With one-shot HSE06 on r2SCAN+rVV10 orbitals and geometries, we obtain for a free-standing (111) film of 4 cation layers cut from brookite (Pbca) TiO2 (indexed on a 9.2 × 5.4 × 5.1 Å cell, bare) (remark: not checked against measurements; these methods wrongly put other TiO2 phases below rutile) an excess energy over the rutile-type (P42/mnm) bulk crystal of 207.2 meV per cation and a bulk transformation energy from rutile (P42/mnm) to the polymorph from which the slab was cut of -42.7 meV per cation.

Calculations on a free-standing 0.78 nm thick (001) film of MoSi2 [I4/mmm] (6 atomic layers, both faces Si-terminated and cut 1.29 Å above the next Mo layer, with 9.7 N atoms/nm² adsorbed in an ordered layer on the top face, 300 K, current along [010]) with PBEsol on rescaled r2SCAN geometries (remark: not checked against measurements) yield a width-normalized ballistic conductance of 5.44 G₀/nm, a ballistic conductance normalised to cross-sectional area of 0.540 ×10¹⁵ S/m², a per-area ballistic conductance ratio (G/A)/(G/A)_bulk of 4.59 and a σ/σ_bulk in the constant relaxation time approximation with τ = τ_bulk of 2.48.

Calculations on an ordered monolayer of the carboxylic acid C13H10O2 (R-COOH → RCOO* + H*, R = biphenyl-4-yl, H* on a surface anion) on pristine Cu2O(111) (3.23 molecules per nm², 1 per cell) with rev-vdW-DF2 (remark: a non-stoichiometric surface may be more stable; protons moved, so the layer isn't quite the equation's product; includes a rearrangement of the surface) yield a number of adsorbate–surface bonds averaged over the molecules of 1 per molecule and an O(molecule)–Cu(surface) bond length of 1.87 angstrom.

With r2SCAN-D4//ωB97X-D3(BJ), we obtain for the gas-phase dissociative electron attachment e⁻ + BMe(NMe2) → B(NMe2) + CH3⁻ (remark: not checked against measurements) a thermochemical threshold E_th(0 K) of 3.22 eV.